* Si(111), with one H on each top Si atom, F atom (bonded to Ta; F-Ta 1.84 Å) of intact adsorbed TaF5, coverage 0.87 per nm²: HSE06 ΔSCF on r²SCAN+rVV10 geometries (remark: not checked against measurements) core-level F 1s binding-energy shift (relative to F bonded to Ta in gaseous TaF5, a mean over 5 such atoms) -1.49 eV
* interstitial Sb in amorphous Mo$_2$C, atom relaxed after insertion at the largest voids, unweighted mean over sites: r²SCAN (remark: a learned potential made the glass) Bader charge of Sb (at the easiest hop's saddle) -0.26 e, Bader volume of Sb (at the easiest hop's saddle) 19.5 Å³, magnetic moment of Sb (at the easiest hop's saddle) 0 μB, distance from Sb to its nearest atom (at the easiest hop's saddle) 2.56 Å
* C$_2$H$_5$* on CH$_3$-precovered Ru(0001), 5.9 CH$_3$ nm⁻², supercell area of 1.02 nm²: r²SCAN+rVV10//rev-vdW-DF2 (remark: the same calculation in rev-vdW-DF2 missed its lab check on clean surfaces) formation energy (against CH4(g) and H2(g)) 1.20 eV, change in adsorption energy from the clean surface (positive if weaker) 0.48 eV
* the reaction Al(CH3)2Cl* → Al(CH3)Cl* + CH3* on Al-terminated RuAl(100) precovered with 2.5 (EtCp) per nm², 1.61 nm² cell: RPBE//rev-vdW-DF2 (remark: the barrier may be too high, as the path starts above the reactants' lowest state; the saddle has no imaginary mode on a rigid slab; the layer rearranges into a higher form than its reference, and a lower one may exist; the search may have missed a lower arrangement of the layer; the reactant is unbound in this method, so this means little) activation barrier from the adsorbed reactant 1.08 eV
* vacancy on the Ga site near the interface of SiO$_2$ on both polar surfaces of Al$_{0.25}$Ga$_{0.75}$N, interface 1 (SiO$_2$ against metal-polar (0001) Al$_{0.25}$Ga$_{0.75}$N), 5.8 Å into Al$_{0.25}$Ga$_{0.75}$N, bonded to 4 N: HSE (remark: one site in one model; the defect moves or rebonds away from this site; includes a wider rearrangement of the stack; not converged with the cell's size; an unsure charge correction; this method missed its lab check; includes rebonding) vertical level above valence band of Al0.25Ga0.75N (charge +4 to +3) 1.05 eV, relaxation energy after the vertical transition (charge +4 to +3) 0.77 eV, vertical level above valence band of Al0.25Ga0.75N (charge +3 to +4) -0.52 eV, relaxation energy after the vertical transition (charge +3 to +4) 0.80 eV, mass-weighted displacement ΔQ between the charge states (+4/+3) 15.8 amu^½ Å
* aqueous conversion of [Ru(C4H3O6)(OH)(H2O)2] (octahedral, triplet, ligand bound by 1 alcohol O and 2 carboxyl O, protonated at alcohol O) to [Ru(C4H4O6)(OH)2(H2O)] (trigonal bipyramidal, singlet, ligand bound by 1 alcohol O and 1 carboxyl O, protonated at alcohol O and carboxyl O), balanced by liquid water; ligand, in any protonation state: L-tartrate: PBE0-D3(BJ)/SMD//B3LYP-D4 with no outer waters (remark: not checked against measurements) standard Gibbs energy change at 25 °C 15.3 kJ/mol
* V-doped 2H-MoTe$_2$ (P63/mmc) with 2% of Mo sites substituted (2.6×10²⁰ cm⁻³), layered bulk, periodic dopants (q = 0), undoped r2SCAN+rVV10 cell, w/o SOC: LAK on r²SCAN+rVV10 geometries (remark: the same calculation in HSE06 missed its lab check) optical effective mass (undoped host with as many holes in rigid bands) 1.13 m_e, unscreened plasma energy (undoped host with as many holes in rigid bands) 0.562 eV
* gas-phase reaction Si(CH3)3(NHSi(CH3)3) + Si(NH2)(OSiH3)3 → Si(CH3)3(NH2) + Si(CH3)3(NHSi(OSiH3)3), second reactant: a molecular model of an amino group on oxide; surface modeled: silicon oxynitride: ωB97M-V//ωB97X-D3(BJ) (remark: not checked against measurements) activation enthalpy at 298 K (from separated reactants, singlet path) 89.4 kJ/mol
* α-cristobalite SiO2(101) with 4.9 single silanols per nm², band of the C-C stretch of CH bonded to two C (mixed with the bend of CH bonded to two C; the 3rd highest in wavenumber of 4 such; one mode per cell) at the reacting site after the step O-H* + SiPh(OMe)3 → O-SiPh(OMe)2* + MeOH, 1.6 nm² cell: GGA-PBEsol (remark: not checked against measurements; another conformer than in r2SCAN+rVV10; the product may have lower forms; rough, from few k-points) infrared intensity (per cell, summed over both in-plane directions) 1.7 km/mol
* gaseous GaMe3(thf), name: trimethyl(tetrahydrofuran)gallium: binary-encounter-Bethe (BEB) theory on G0W0 levels//ωB97X-D3(BJ) (remark: not checked against measurements) total electron-impact ionization cross section at 70 eV 25.9 Å², total electron-impact ionization cross section at 100 eV 25.3 Å², total electron-impact ionization cross section at 200 eV 20.3 Å², total electron-impact ionization cross section at 500 eV 12.2 Å², total electron-impact ionization cross section at 1000 eV 7.48 Å²
* H-passivated Si(001)-2×1, reaction GeH3SiH3(g) + H* → GeH3* + SiH4(g) (exchange with a surface group; the molecule's Ge atom gives one of its own H atoms to the leaving group, and takes the surface's) at a surface Ge atom next to Si, cell area 2.36 nm²: r²SCAN+rVV10 (remark: its k-points omit Γ, so the gap may be too wide) computed gap of the thin slab with its surface states (before the step) 1.98 eV, computed gap of the thin slab with its surface states (after the step, with any gaseous product gone) 1.98 eV
* gas-phase dissociative electron attachment e⁻ + V(NtBu)F3 → VF3⁻ + NtBu: r²SCAN-D4//ωB97X-D3(BJ) (remark: not checked against measurements) thermochemical threshold energy at 0 K 2.67 eV
* CH$_2$CHCH* → CHCHCH* + H* on Al/Cu-terminated θ-CuAl$_2$(101): r²SCAN+rVV10//rev-vdW-DF2 (remark: the same calculation in rev-vdW-DF2 missed its lab check; the surface itself rearranges) activation barrier from the adsorbed reactant 1.10 eV
* lone Pd adatom at a B-type step edge on the Pd(111) surface: GGA-PBEsol (remark: the program warned about an electronic state) energy at the step's foot relative to the terrace -0.811 eV
* Si$_3$H$_8$* → SiH$_3$SiHSiH$_3$* + H* on the Ni-terminated (100) surface of δ-Ni$_2$Si (b < a < c setting) with 2.9 CH$_2$CHCH$_2$/nm² preadsorbed, supercell area of 1.05 nm²: RPBE//rev-vdW-DF2 (remark: the layer rearranges into a higher form than its reference, and a lower one may exist) energy of the transition state relative to the gas-phase reactant -0.03 eV, energy of the transition state less that on the clean surface, both relative to the gas 1.90 eV
* aqueous [Ba(C2O4)(H2O)8], tricapped trigonal prismatic, singlet, ligand bound by 1 carboxyl O; ligand, in any protonation state: oxalate: B3LYP-D4/C-PCM with 12 explicit outer waters mean bond length from Ba to the ligand's carboxyl O 2.846 Å, mean bond length from Ba to water 2.895 Å, number of hydrogen bonds donated to the outer waters 12, number of hydrogen bonds accepted from the outer waters 9